First-principles data

| Compound | Symmetry | Functional | Density [g/cm³] | Energy above competing phases [meV/atom] | Cohesive energy [eV/atom] |
|---|---|---|---|---|---|
| InOI | Pmmn | r²SCAN+rVV10 | 5.91 | 35 | 3.61 |
| O9Si2V2 | C2/c, No. 15 | DFT-r2SCAN | 3.15 | 49 | 6.08 |